According to PBEsol, ordered Ge₀.₁₂₅Si₀.₈₇₅ [Pmm2] has a bulk elastic modulus of 91 GPa.
According to PBE, tetragonal lanthanum oxychloride has a bulk elastic modulus of 68 GPa.
At the PBEsol level, GeN₄SiSn [Cm] shows a bulk elastic modulus of 228 GPa.
According to MACE-MPA-0+D3(BJ) (machine-learned potential), BaPbHf2O6 [Pmm2] has a bulk elastic modulus of 161 GPa.